First-principles data

r2SCAN meta-GGA run on Ba2TiSnO6 [Fm-3m], Pb substituting for Sn, 1 in 4 finished: substitution energy = 2.91 eV
DFT-LDA run on SrZrB₄C₄ [#83] finished: density of states within about 0.4 eV of the Fermi level = 0.116 states/eV per atom